Computed values

| crystal | space group | system | method | remark | result |
|---|---|---|---|---|---|
| μ-Ta6Co7 | - | (10-11) slab, slab thickness = 8.2 Å | DFT-PBEsol | - | density of states within about 0.2 eV of the Fermi energy 1.433 states/eV per atom |
| Mn3Co | Fm-3m | (110) surface, 4.0 Å film | r²SCAN+rVV10 | - | density of states within about 0.2 eV of the Fermi energy 0.803 states/eV per atom; spin polarisation of the electronic states near the Fermi level -49.09 %; highest spin magnetic moment among all atomic sites 4.112 μB |
| Pt7 Rh2 | #162 | - | DFT-HSE06 | - | density of states within about 0.2 eV of the Fermi energy 1.439 states/eV per atom |
| Cu1 Hf1 Si4 Zr1 | #63 | (001) slab, slab thickness = 7.3 Å | HISS | - | density of states within about 0.2 eV of the Fermi energy 0.274 states/eV per atom |
| Ag2 Au1 Mg3 | - | thin film exposing the (101) face, thickness ≈ 9 Å, indexed as {310} in the underlying cubic cell, Li substituted for the outermost Ag | DFT-r2SCAN | - | density of states within about 0.2 eV of the Fermi energy 0.386 states/eV per atom |
| Al1 Sr1 | - | thin film exposing the (10-10) face, about 12 Å thick, with zinc in place of the outermost aluminum | HISS+SOC | - | density of states within about 0.2 eV of the Fermi energy 0.664 states/eV per atom |
| Al1 Cr1 N2 Ti4 | #187 | (11-20) slab, slab thickness = 7.3 Å | DFT-PBEsol | - | density of states within about 0.2 eV of the Fermi energy 0.869 states/eV per atom; highest spin magnetic moment among all atomic sites 0.000 μB |
| Mo2 Nb1 W4 | #42 | (100) slab, slab thickness = 7.9 Å | rev-vdW-DF2 | - | density of states within about 0.2 eV of the Fermi energy 0.850 states/eV per atom |
| Ge4 Ni2 Zr3 | #12 | - | r²SCAN+rVV10 | - | density of states within about 0.2 eV of the Fermi energy 0.472 states/eV per atom |
| Al2 O1 Sc6 | #225 | - | DFT-PBEsol | - | density of states within about 0.2 eV of the Fermi energy 0.943 states/eV per atom; Hill-averaged shear modulus GH 53.04 GPa; modulus of elasticity (Hill average) 131.5 GPa; elastic constant C11 135.7 GPa; elastic constant C12 58.64 GPa; elastic constant C44 65.72 GPa |
| VW2CN2 | P-6m2 | (11-20) surface, 7.1 Å film | optB88-vdW | - | density of states within about 0.2 eV of the Fermi energy 0.524 states/eV per atom |
| Al1 Ru3 Sc2 | #65 | (100) slab, slab thickness = 4.3 Å | rev-vdW-DF2 | - | density of states within about 0.2 eV of the Fermi energy 1.335 states/eV per atom |
| Au1 Ba1 Ni1 Sn2 | - | thin film exposing the (100) face, approximately 9 Å thick, indexed in the ordered unit cell, with In on the outermost Sn sites | optB86b-vdW | - | density of states within about 0.2 eV of the Fermi energy 0.625 states/eV per atom |
| Fe4Ir | - | (110) film, about 9 Å thick ({310} on the underlying cubic axes), with Mn for the outermost Fe | DFT-r2SCAN | - | density of states within about 0.2 eV of the Fermi energy 0.653 states/eV per atom; spin polarisation of the electronic states near the Fermi level -22.06 %; highest spin magnetic moment among all atomic sites 4.101 μB |
| ZrCuGeAs | P4/nmm | (100) surface, 7.4 Å film | optPBE-vdW | - | density of states within about 0.2 eV of the Fermi energy 0.549 states/eV per atom |
| In1 Rh1 Zn1 Zr1 | #216 | (110) slab, slab thickness = 6.9 Å | DFT-HSE06 | - | density of states within about 0.2 eV of the Fermi energy 0.530 states/eV per atom |
| Sc7 Y3 | #12 | - | r²SCAN+rVV10 | - | density of states within about 0.2 eV of the Fermi energy 1.808 states/eV per atom |
| Sb3 Te2 | #166 | (10-11) slab, slab thickness = 10.9 Å | DFT-r2SCAN | - | density of states within about 0.2 eV of the Fermi energy 0.276 states/eV per atom |
| BaMgCu2 | P63/mmc | (11-20) surface, 9.0 Å film | DFT-PBEsol | - | density of states within about 0.2 eV of the Fermi energy 0.552 states/eV per atom |
| Ag2 In1 Mg2 | #127 | - | DFT-HSE06 | doubtful | density of states within about 0.2 eV of the Fermi energy 0.205 states/eV per atom |
| Nb6 Pd1 V1 | #139 | (100) slab, slab thickness = 6.9 Å | SG4 | - | density of states within about 0.2 eV of the Fermi energy 1.262 states/eV per atom |
| Nb1 Ta10 | #12 | (001) slab, slab thickness = 7.1 Å | DFT-HSE06 | - | density of states within about 0.2 eV of the Fermi energy 0.698 states/eV per atom |
| Au1 Ca1 Zn3 | #63 | (110) slab, slab thickness = 20.5 Å | DFT-PBEsol | - | density of states within about 0.2 eV of the Fermi energy 0.470 states/eV per atom |
| CaGa2Al | Pnma | (001) surface, 5.6 Å film | DFT-PBEsol | - | density of states within about 0.2 eV of the Fermi energy 0.396 states/eV per atom |